DFT results

formula & symmetry & method & net magnetic moment μ [μ_B/atom] \\
\hline
Cu₃RuO₆ & R3̄, #148 & r²SCAN+U & 0.1 \\
ScNpMoO₆ & P4₂nm, #102 & r2SCAN & 0.4 \\